## ZrSnTeS3, sheet
PBEsol results
remark: doubtful: the cell and its end members may not have kept one structure
ΔE_mix vs. isostructural 2D ZrSnTe4 and 2D ZrSnS4: -8.001 meV atom⁻¹